rhombohedral gallium aluminum nitride GaAl5N6 in No. 155 / DFT (LDA) (remark: doubtful: it includes the strain energy of another functional's geometry) / enthalpy of formation -1.47 eV/atom
β-Ge3N4 in P63/m / DFT-PBE / enthalpy of formation 0.01 eV/atom; vs lab value: Ge3N4 (phase not stated): formation enthalpy -61.9 kJ/mol (298 K)
ZrMoO5 in Pm / DFT-PBE (remark: doubtful: it includes the strain energy of another functional's geometry) / enthalpy of formation -2.50 eV/atom
monoclinic ordered PtNiGe0.5Si1.5 in No. 6 / PET-OMat-S (machine-learned potential) / enthalpy of formation -0.50 eV/atom
orthorhombic zirconium molybdenum silicide ZrMoSi4 in No. 67 / DFT-r2SCAN / enthalpy of formation -0.34 eV/atom
monoclinic tantalum platinum nickel silicide Ta2PtNiSi2 in No. 11 / MACE-MPA-0 (machine-learned potential) / enthalpy of formation -0.72 eV/atom
KAlHf2O6 in Amm2 / MACE-MPA-0 (machine-learned potential) / enthalpy of formation -3.02 eV/atom
Cs3Rb5O4 in R3m / SevenNet-0 (machine-learned potential) (remark: doubtful: it relaxed to a cell whose proportions differ from the given one's by over 8%) / enthalpy of formation -0.99 eV/atom
wurtzite gallium(III) antimonide in No. 186 / DFT-PBE / enthalpy of formation -0.15 eV/atom; vs lab value: GaSb (F-43m): formation enthalpy -41.8 kJ/mol, or -0.217 eV/atom (298 K)
tetragonal SnBiSbS4 in No. 119 / PET-MAD-S 1.6 (machine-learned potential) / enthalpy of formation -0.28 eV/atom
cubic cesium platinum gold fluoride Cs2PtAuF6 in No. 225 / TPSS (remark: doubtful: it includes the strain energy of another functional's geometry) / enthalpy of formation -1.65 eV/atom
monoclinic gallium sesquioxide / PBE+D3 (remark: doubtful: it includes the strain energy of another functional's geometry) / enthalpy of formation -1.84 eV/atom; vs lab value: formation enthalpy -260.3 kcal/mol (β, 298 K)
Fe2NiB3 in Cmcm / DFT-PBEsol (remark: doubtful: it includes the strain energy of another functional's geometry) / enthalpy of formation -0.41 eV/atom
trigonal NbSnS3Se in No. 156 / DFT-r2SCAN (remark: doubtful: it includes the strain energy of another functional's geometry) / enthalpy of formation -0.74 eV/atom
AuCrO2 in C2/m / DFT (LDA) (remark: doubtful: it includes the strain energy of another functional's geometry) / enthalpy of formation -1.52 eV/atom
Cd5Sn in R32 / DFT-PBE / enthalpy of formation 0.05 eV/atom